{"compound": "cadmium orthosilicate (Cd₂SiO₄)", "space_group": "Pnma", "method": "DFT (r2SCAN)", "volume [Å³/atom]": 16}
{"compound": "CsHgI3", "space_group": "Pmma", "method": "r2SCAN+rVV10", "volume [Å³/atom]": 44}